orthorhombic Al₂SeO₆ (No. 58), (101) facet, O termination above AlO, from the bulk band edges
functional: hybrid DFT (HSE06)
ionization energy: 8.85 eV